First-principles data

Formula & Space group & Case & Method & Bulk modulus [GPa] \\
\hline
La2S2HF & P-6m2 & on the lattice of La2Se2HF & hybrid DFT (HSE06) & 63 \\
V$_{4}$CrSe$_{4}$ & I4/m, No. 87 & - & PET-OMat-S (machine-learned potential) & 55 \\